Computed values

WBi₃O₇ (P1) / r2SCAN+U (remark: with spin-orbit coupling) / energy above competing phases 91 meV/atom
Cm (P6₃/mmc) / r²SCAN / formation energy 0.0 eV/atom
WZrMgN₄ (Pnma), without spin polarization / r²SCAN / volume 13 Å³/atom
Be5P3 (I-4m2) / r2SCAN+rVV10 / volume 13 Å³/atom